DFT (r2SCAN) predicts that CaHg$_{2}$(11$\bar{2}$0) surface in P6/mmm (9.8 Å thick layer) has a surface energy of 0.80 J/m².

hybrid DFT (HSE06) gives ScSe(11$\bar{2}$0) surface in P$\bar{6}$m2 (9.0 Å thick layer) (remark: doubtful: it includes the strain energy of another functional's geometry) a surface energy of 0.70 J/m².

HSE12s predicts that ordered In$_{0.5}$Ga$_{0.5}$Bi(110) surface in C2/m (4.3 Å thick layer) (remark: doubtful: it includes the strain energy of another functional's geometry) has a surface energy of 0.25 J/m².

hybrid DFT (HSE06) predicts that Ca$_{2}$GaSi(110) surface in Amm2 (8.9 Å thick layer) (remark: doubtful: it includes the strain energy of another functional's geometry) has a surface energy of 0.85 J/m².

DFT (LDA) gives Sn$_{4}$S$_{5}$(001) surface in I4/m (11.1 Å thick layer) (remark: doubtful: it includes the strain energy of another functional's geometry) a surface energy of 0.34 J/m².

DFT (PBEsol) gives the (100) surface of Zr6PdIn in I4/mmm (11.0 Å film) a surface energy of 1.69 J/m².

r2SCAN+SOC gives Ag$_{3}$Te(0001) surface in P6$_{3}$/mmc (9.5 Å thick layer) a surface energy of 0.62 J/m².

hybrid DFT (HSE06) gives the (100) surface of FeCoSn4 in I422 (6.3 Å film) (remark: doubtful: it includes the strain energy of another functional's geometry) a surface energy of 0.86 J/m².